Simulation summary

lanthanum(0001) (P6_3/mmc) on a molybdenum dioxide (100) (P2_1/c) substrate, coincidence cell 3
functional: r²SCAN+rVV10
ideal work of separation: 2.57 J/m^2
minimum interfacial distance: 2.28 angstrom
work function of the film minus that of the substrate: -0.894 eV

lithium fluoride (100) (Fm-3m) on a BaHfN2(001) (P4/nmm) substrate
functional: r²SCAN+rVV10
ideal work of separation: 0.542 J/m^2
minimum interfacial distance: 2.17 angstrom
dipole potential step across the interface: 1.03 eV